Calculated properties

We ran r²SCAN on Au substituting for Pt in PtSnTi6 (Pm-3) (1 of 4 replaced) and found that its DOS within ~0.4 eV of E_F is 1.045 states/eV per atom.
When CO5Ti4 (C2/m) is calculated with LDA+U, the calculated band-gap energy is 0.00 eV.
We ran HSE on the (110) Ca4F2O3 surface (C2/m) (thickness t = 12.6 Å) and found that its mean nearest-neighbour (NN) spacing is 2.209 Å, its extent of the slab's atomic coordinates along the surface normal is 12.26 Å and its shortest interatomic distance d_min is 2.019 Å.
When a neutral Se vacancy (site 7 of 8) in a sheet of ordered MoSe1.6Te0.4 (30-atom cell, chemical potentials of the pure elements) is calculated with GGA-PBEsol, the E_form is 2.82 eV.
When the (100) ordered Mg0.2Cd0.4Hg0.4S surface (I-4m2) (thickness t = 4.1 Å) is calculated with r²SCAN, the calculated band-gap energy is 2.09 eV.
We ran GGA-PBEsol on Sc2PtSn (P21/m) (remark: doubtful: the average over energy may be far from the value at the Fermi level itself, and can even change the other way) and found that its DOS within ~0.4 eV of E_F is 0.483 states/eV per atom.
When Pd substituting for Cu in Co2CuHf3 (P4/mmm) (1 of 4 replaced) is calculated with PET-OMat-S (machine-learned potential), the ΔE_sub is -0.93 eV.
We ran TM on the (010) IrPSb surface (P2_1/c) (thickness t = 6.2 Å) (remark: doubtful: it includes the strain energy of another functional's geometry) and found that its surface energy per unit area is 1.48 J/m^2.
When Se substituting for S (site 2 of 6) in Hf5S6Te4 (P3m1) (1 in 18) is calculated with rev-vdW-DF2 (remark: doubtful: the average over energy may be far from the value at the Fermi level itself, and can even change the other way), the DOS within ~0.4 eV of E_F is 0.276 states/eV per atom.
We ran PBEsol+U on Ba2O6SeZn (Fm-3m) and found that its atomic volume is 12.6 Å^3/atom.
When the (110) surface of HfV2O6 (C2/m) (12.9 Å film) is calculated with HISS, the valence band maximum below the vacuum level is 7.77 eV.
When N substituting for O (next to 6 Ba) in Ba3NiO4 (R-3c) (1 of 16 replaced) is calculated with AM05 (remark: doubtful: it includes the strain energy of another functional's geometry), the ΔE_sub is 5.28 eV.
We ran r2SCAN0 on a neutral Al vacancy (site 2 of 2) in Al2SnWO8 (Cm) (36-atom cell) and found that its calculated largest energy gap near the Fermi level is 2.297 eV, its calculated occupied-unoccupied gap is 1.488 eV, its net spin magnetic moment per cell is 3 μB and its maximum local spin moment is 0.733 μB.
We ran HISS on the (10-11) In2NTi2 surface (R-3m) (thickness t = 5.4 Å) (remark: doubtful: it includes the strain energy of another functional's geometry) and found that its surface energy per unit area is 1.67 J/m^2.
We ran HSE on CrS7Sb3Se (R3m) and found that its net spin moment is 0.22 μB/atom.
We ran r²SCAN on Sn substituting for As (site 1 of 4) in In5AlN2As4 (P3m1) (1 in 12) and found that its DOS within ~0.4 eV of E_F is 0.125 states/eV per atom.